Calculated properties

Calculations on SrMg5 [P6/mmm] with PBEsol yield a softest optical mode frequency at q = 0 (negative if unstable) of 52.55 cm-1.
With HISS+SOC, we obtain for MgGeP2 [I-42d] (+1% biaxial strain in the (100) plane) a softest optical mode frequency at q = 0 (negative if unstable) of 123.6 cm-1.
With r2SCAN, we obtain for GaBiSbInO6 [R3] (at 2 GPa) a softest optical mode frequency at q = 0 (negative if unstable) of 83.72 cm-1, an orientationally averaged electronic relative permittivity ε_r,∞ of 5.036, a mean long-wavelength refractive index of 2.244 and an extraordinary minus ordinary refractive index of -0.085.
Calculations on titanium arsenide [P-6m2] (biaxial ε_∥ = -3%, (0001) plane) with r2SCAN yield a softest optical mode frequency at q = 0 (negative if unstable) of 259.6 cm-1.
Calculations on CaPdAuGa2 [I-4m2] with PET-OMat-S (machine-learned potential) yield a softest optical mode frequency at q = 0 (negative if unstable) of 36.86 cm-1.
Calculations on Cd4SeTe3 [I-42m] with PBEsol yield a softest optical mode frequency at q = 0 (negative if unstable) of 35.44 cm-1.
Calculations on BaMgGa3 [I-4m2] with r2SCAN yield a softest optical mode frequency at q = 0 (negative if unstable) of 82.39 cm-1.
With MACE-MPA-0 (machine-learned potential), we obtain for BaSi2 [P6/mmm] (-0.5% uniaxial strain along [11-20]) a softest optical mode frequency at q = 0 (negative if unstable) of -98.71 cm-1.
Calculations on YInSc2Al2N6 [Cm] (+4.5% shear strain between [001] and [010]) with PBEsol yield a softest optical mode frequency at q = 0 (negative if unstable) of 128.6 cm-1, an orientationally averaged electronic relative permittivity ε_r,∞ of 8.609 and a mean long-wavelength refractive index of 2.934.
Calculations on Tl6MoO12 [R-3] with PBEsol yield a softest optical mode frequency at q = 0 (negative if unstable) of -81.61 cm-1.
With r2SCAN, we obtain for Co2TaAl3 [Cmmm] a softest optical mode frequency at q = 0 (negative if unstable) of 81.66 cm-1.
Calculations on rutile tin dioxide [P4_2/mnm] (+2.4% [001]/[110] shear strain) with HSE06 yield a softest optical mode frequency at q = 0 (negative if unstable) of 129.4 cm-1.
With BEEF-vdW, we obtain for TiPtZnIn [F-43m] a softest optical mode frequency at q = 0 (negative if unstable) of 94.65 cm-1.
With PBEsol, we obtain for SiSnGe2O8 [Imm2] a softest optical mode frequency at q = 0 (negative if unstable) of 126.9 cm-1, an orientationally averaged electronic relative permittivity ε_r,∞ of 4.306, an orientation-averaged phonon thermal conductivity at 300 K of 17.87 W/(m K), an isotopically pure lattice thermal conductivity κ_pure at 300 K, averaged over x, y and z of 18.44 W/(m K) and a mean long-wavelength refractive index of 2.075.
Calculations on MgAlGaSnAs4 [I-4] with HISS yield a softest optical mode frequency at q = 0 (negative if unstable) of 82.99 cm-1.
Calculations on SrPtAuZn [R3m] (on the lattice of SrPtCuZn) with r2SCAN yield a softest optical mode frequency at q = 0 (negative if unstable) of 79.40 cm-1.